NiIrPt$_{2}$Si$_{4}$ [Pm], +3% uniaxial deformation along [001], cell otherwise fixed
functional: DFT-PBE
avg. NN distance r$_{NN}$: 2.416 angstrom
minimum first-shell distance around Ni: 2.395 angstrom
longest center-to-vertex distance in the Ni coordination polyhedron: 2.995 angstrom

NbSe$_{2}$, 2D sheet, -1.5% in-plane biaxial strain
functional: DFT-PBE
avg. NN distance r$_{NN}$: 2.603 angstrom
height difference Δz between the highest and lowest atoms: 3.391 angstrom
minimum first-shell distance around Nb: 2.603 angstrom
longest center-to-vertex distance in the Nb coordination polyhedron: 2.603 angstrom

ordered Mg$_{0.5}$Zn$_{0.5}$Se [P3m1], +2.4% biaxial (0001) strain at constant perpendicular cell length
functional: DFT-PBE
avg. NN distance r$_{NN}$: 2.547 angstrom
minimum first-shell distance around Zn: 2.509 angstrom
longest center-to-vertex distance in the Zn coordination polyhedron: 2.573 angstrom

SrFeO2 [P4/mmm], on the lattice of CaFeO2
functional: DFT-PBE
avg. NN distance r$_{NN}$: 2.073 angstrom
⟨d⟩ from the Sr site to its 8 NNs: 2.512 angstrom